DFT results

PET-OMat-S (machine-learned potential) predicts that a delta-Ni2Al3(10-10) slab [P-3m1, #164] (d_slab = 7.0 Å) has a γ_surf of 2.17 J m⁻².
PBE+D3(BJ) predicts that a (100) slab of silver (Ag) [C2/m, #12] (d_slab = 10.3 Å) (remark: doubtful: it includes the strain energy of another functional's geometry) has a γ_surf of 1.46 J m⁻². In the lab, Ag (Fm-3m) shows a mean surface energy of 1.14 J/m² (crystal-vapour).
GGA-PBEsol gives a Hf2Au(110) slab [I4/mmm, #139] (d_slab = 11.3 Å) a γ_surf of 2.12 J m⁻².
r²SCAN predicts that a Ta2NbC3(010) slab [Immm, #71] (d_slab = 6.7 Å) (remark: doubtful: it includes the strain energy of another functional's geometry) has a γ_surf of 1.59 J m⁻².
GGA-PBEsol predicts that a (110) slab of niobium diarsenide (NbAs2) [C2/m, #12] (d_slab = 12.4 Å) has a γ_surf of 1.53 J m⁻².
TPSS gives a NaSnP(11-20) slab [P6_3mc, #186] (d_slab = 5.9 Å) (remark: doubtful: it includes the strain energy of another functional's geometry) a γ_surf of 0.51 J m⁻².
r2SCAN+D3(BJ) predicts that a BaGe3(10-11) slab [P6_3/mmc, #194] (d_slab = 11.5 Å) (remark: doubtful: it includes the strain energy of another functional's geometry) has a γ_surf of 0.56 J m⁻².
LDA predicts that a CuPt-ordered Ga2PAs(11-20) slab (d_slab = 3.9 Å) (remark: doubtful: it includes the strain energy of another functional's geometry) has a γ_surf of 0.74 J m⁻².
GGA-PBE gives a wurtzite cadmium telluride(10-10) slab [P6_3mc, #186] (d_slab = 16.1 Å) a γ_surf of 0.18 J m⁻².
RPBE gives a SiCO4(110) slab [C222_1, #20] (d_slab = 4.5 Å) (remark: doubtful: it includes the strain energy of another functional's geometry) a γ_surf of 0.37 J m⁻².
r²SCAN predicts that a NiAs-type SnCu(11-20) slab (d_slab = 8.2 Å) (remark: doubtful: it includes the strain energy of another functional's geometry) has a γ_surf of 0.92 J m⁻².
revPBE gives the (111) surface of fluorite-type LuH2 [Fm-3m] (11.6 Å film) (remark: doubtful: it includes the strain energy of another functional's geometry) a γ_surf of 0.75 J m⁻².